Computed values

| formula | symmetry | case | method | remark | axial hyperfine parameter b of ⁹¹Zr (defined by A∥ = a + 2b) [MHz] |
|---|---|---|---|---|---|
| monoclinic zirconium dioxide | P2_1/c | O–Ti complex (O_i–Ti_Zr), charge -1, spin 1/2, about C1 symmetry, nucleus: Zr with 8 O at 2.07 to 2.36 Å, 2.2 Å from the atom with the most spin | HSE06 | this charge is never the stable one; the isotropic part lacks core polarization | 0.55 |